Computed values

ωB97M(2)//PBE0-D3(BJ) gives the gas-phase reaction GeMe3(iPr) → GeHMe3 + propene (remark: not checked against measurements) a reaction enthalpy at 298 K of 106.0 kJ/mol.
DFT-r2SCAN predicts that an O atom (bonded to 2 In, 1 Ga and 1 Zn; 3.86 Å from the defect) (the lower in coupling of 2 such) at interstitial H (charge +1; as a hydroxyl; nearest metals Ga at 2.3 Å, Ga at 2.4 Å, In at 2.6 Å, Ga at 3.0 Å and Ga at 3.0 Å) in amorphous InGaZnO4 quenched at 3 K/ps (remark: such values missed their lab check; a learned potential made the glass) has a quadrupole coupling C_Q of ¹⁷O of -2.64 MHz and a field-gradient asymmetry η of 0.47.
PBEsol on r2SCAN+rVV10 geometries predicts that a shorted capacitor of polar (Pca21) Hf0.5Zr0.5O2 (001) between Si-ended CoSi2(001) electrodes (12 cation planes thick, ordered alloy, fluorite-type CoSi2 strained to fit the film, abrupt single-domain model, polarization counted from cubic fluorite) (remark: not checked against measurements; the electrode is strained by up to 5.1%) has an out-of-plane electric field in the film (negative if it opposes the polarization) of 0.0 MV/cm.
transition-state theory with Eckart tunneling on ωB97M-V//ωB97X-D3(BJ) gives the gas-phase reaction SiCl3(CH2CH2CH3) + Si(NH2)4 → SiCl2(NH2)(CH2CH2CH3) + SiCl(NH2)3 (second reactant: a molecular model of an amino group; surface modeled: silicon nitride) (remark: not checked against measurements; part of the path wasn't followed, so the barrier may be higher; another path may be far faster) a log10 of the rate constant in cm³ molecule⁻¹ s⁻¹ (100 °C, high-pressure limit) of -25.2, a log10 of the rate constant in cm³ molecule⁻¹ s⁻¹ (200 °C, high-pressure limit) of -23.2, a log10 of the rate constant in cm³ molecule⁻¹ s⁻¹ (300 °C, high-pressure limit) of -21.9 and a log10 of the rate constant in cm³ molecule⁻¹ s⁻¹ (400 °C, high-pressure limit) of -21.0.